Simulation summary

Task: estimate the MGGAC result for LaNiFeAl<sub>2</sub> (space group P4/nmm).
Answer: magnetization M 0.41 μB per atom

Q: What does N12 give for Sr<sub>2</sub>MgS<sub>2</sub>I<sub>2</sub> (space group I4/mmm)?
A: The electron band mass is 0.43 m_0.

Q: What does HSE06 give for the (010) surface of Sr2Ga2Ge (space group C2/m) (6.3 Å film)?
A: The calculated band gap E<sub>g</sub> is 0.00 eV.

Task: estimate the HISS+SOC result for the (11-20) MgCd<sub>2</sub>SSe<sub>2</sub> surface (space group P3m1) (7.8 Å thick film).
Answer: calculated direct band gap 2.742 eV

Q: What does r2SCAN give for neutral antisite Te on the In sublattice in copper indium ditelluride (CuInTe<sub>2</sub>) (space group R3m) (supercell size: 28 atoms)?
A: The mean outward relaxation of the nearest neighbours around the defect is 0.178 angstrom and the largest displacement of a host atom is 0.805 angstrom.

Task: estimate the HISS result for the (100) HfZrTi<sub>2</sub>As<sub>2</sub> surface (space group I4mm) (3.7 Å thick film).
Answer: density of states within about 0.2 eV of the Fermi energy 0.882 states/eV per atom

Q: What does r2SCAN+D3(BJ) give for the Au(Hg) defect in SnHgCs2Te4 (space group I-42m) (1/4 substitution)?
A: The substitution energy E<sub>sub</sub> is 1.18 eV.

Q: What does HSE06 give for the (110) W<sub>5</sub>Mo surface (space group C2/m) (12.0 Å thick film)?
A: The calculated band gap E<sub>g</sub> is 0.00 eV.

Q: What does HISS give for Cu3Au-type PtNi<sub>3</sub>?
A: The magnetization M is 0.70 μB per atom.
Experiment gives PtNi3 (Pm-3m) a saturation moment per atom of 0.38 μB (Cu3Au type (L1_2), ordered, annealed, ordered; extrapolated to 0 K).

Task: estimate the r2SCAN result for MnNiSn (space group P63/mmc).
Answer: ΔH<sub>f</sub> -0.18 eV/atom

Q: What does rev-vdW-DF2 give for CsLiI<sub>2</sub> (space group P4/nmm)?
A: The V/N is 41.5 Å^3/atom.

Q: What does mBEEF give for Na2TaNbSe3Te (space group Cm) (remark: doubtful: it includes the strain energy of another functional's geometry)?
A: The ΔH<sub>f</sub> is -0.90 eV/atom.

Task: estimate the r2SCAN result for In incorporated on the Hf sublattice (site 1 of 2) in Hf<sub>2</sub>GeSiO<sub>8</sub> (space group C2) (1 of 4 replaced).
Answer: lattice constant a 6.777 angstrom, unit-cell parameter b 10.60 angstrom, length of lattice vector c 4.793 angstrom, average distance from the dopant site to its 8 nearest neighbors 2.271 angstrom and relative change in mean atomic volume 1.876 %

Q: What does HSE06 give for the (0001) surface of Rh2In3 (space group P-3m1) (5.5 Å film)?
A: The vacuum work function is 4.36 eV.

Task: estimate the r2SCAN+SOC result for ScZr<sub>5</sub>Rh<sub>6</sub> (space group Cmmm).
Answer: density of states within about 0.4 eV of the Fermi energy 0.858 states/eV per atom

Task: estimate the PBEsol result for Ge incorporated on the Al sublattice in BiAlB<sub>2</sub>O<sub>6</sub> (space group C2) (1 of 4 replaced).
Answer: lattice constant a 7.185 angstrom, unit-cell parameter b 5.969 angstrom, length of lattice vector c 7.005 angstrom, average distance from the dopant site to its 4 nearest neighbors 1.752 angstrom and relative change in mean atomic volume 1.220 %

Task: estimate the AK13 result for Cd<sub>3</sub>Zn<sub>2</sub>S<sub>3</sub>Te<sub>2</sub> (space group I-4m2).
Answer: calculated largest gap near E<sub>F</sub> 2.006 eV and calculated energy gap between occupied and unoccupied states 2.006 eV

Q: What does mBEEF give for Ca incorporated on the K sublattice in a sheet of KOsOCl<sub>4</sub> (1 of 4 replaced) (remark: doubtful)?
A: The total magnetic moment per cell is 1.662 μB.

Q: What does HSE06@PBE give for the (001) surface of NaReO4 (space group I41/a) (5.8 Å film)?
A: The VBM depth below vacuum is 9.22 eV.

Task: estimate the HSE06 result for the (001) Cs<sub>2</sub>CaF<sub>4</sub> surface (space group I4/mmm) (22.1 Å thick film).
Answer: surface energy 0.13 J/m2

Q: What does r2SCAN+rVV10 give for a neutral O vacancy (next to 1 Mn and 1 W) in Ba<sub>3</sub>Mn<sub>2</sub>WO<sub>9</sub> (space group P-3m1) (supercell size: 30 atoms) (remark: doubtful: the moment doesn't fit the electron count, so bands are partly filled on this k-mesh)?
A: The calculated energy gap between occupied and unoccupied states is 0.000 eV.

Q: What does r2SCAN+D4 give for the (001) Sr<sub>5</sub>Ca<sub>2</sub> surface (space group C2/m) (9.1 Å thick film)?
A: The vacuum work function is 2.50 eV.

Q: What does HSE06 give for the (100) SrRu<sub>2</sub>GeAs surface (space group I4mm) (4.2 Å thick film) (remark: doubtful: it includes the strain energy of another functional's geometry)?
A: The surface energy is 1.65 J/m2.

Task: estimate the WC result for the (10-10) surface of CoPd (space group P-3m1) (4.6 Å film).
Answer: vacuum work function 4.85 eV

Task: estimate the EV93 result for the (100) Zr<sub>2</sub>Ni<sub>2</sub>Ag surface (space group P4/mbm) (10.5 Å thick film) (remark: doubtful: the average over energy may be far from the value at the Fermi level itself, and can even change the other way).
Answer: density of states within about 0.2 eV of the Fermi energy 0.761 states/eV per atom

Task: estimate the PBEsol result for the (110) V<sub>3</sub>PdCu surface (space group I4mm) (6.4 Å thick film).
Answer: density of states within about 0.2 eV of the Fermi energy 1.070 states/eV per atom

Q: What does sX-LDA give for the (11-20) Ca<sub>2</sub>MgO<sub>3</sub> surface (space group P-3m1) (9.7 Å thick film)?
A: The electron affinity is 1.51 eV.

Q: What does rev-vdW-DF2 give for a neutral Ir-on-Mg antisite in Mg3Y3IrAgCu (space group P3) (27-atom cell)?
A: The density of states within about 0.4 eV of the Fermi energy is 0.702 states/eV per atom.

Task: estimate the r2SCAN result for a thin film exposing the (100) face of Ca<sub>3</sub>Mg<sub>2</sub>Al<sub>7</sub> (film thickness ~14 Å, plane indexed on the ordered lattice) (remark: doubtful: a label or description may not fit the structure that was computed).
Answer: density of states within about 0.2 eV of the Fermi energy 0.398 states/eV per atom

Task: estimate the SCAN+rVV10 result for neutral antisite Cd on the P sublattice (next to 1 Ag, 3 Cd and 3 La) in LaAgCdP<sub>2</sub> (space group P3m1) (supercell size: 30 atoms).
Answer: calculated largest gap near E<sub>F</sub> 0.204 eV and calculated energy gap between occupied and unoccupied states 0.000 eV

Task: estimate the HSE06 result for Li incorporated on the Ag sublattice (site 2 of 3) in Ca<sub>4</sub>MgAg<sub>3</sub> (space group P4/mmm) (1 of 12 replaced).
Answer: substitution energy E<sub>sub</sub> 0.38 eV

Q: What does MACE-MPA-0 (machine-learned potential) give for the (100) Zr<sub>2</sub>Co<sub>2</sub>Sn surface (space group Cmmm) (5.8 Å thick film)?
A: The surface energy is 1.79 J/m2.